{"compound": "Hg-Cu compound Hg3Cu7", "space_group": "C2/m, no. 12", "method": "DFT (r2SCAN)", "average distance from the Hg site to its 12 nearest neighbors [Å]": 2.751}
{"compound": "VHg", "space_group": "P21/m", "method": "DFT-PBEsol", "average distance from the Hg site to its 12 nearest neighbors [Å]": 3.015}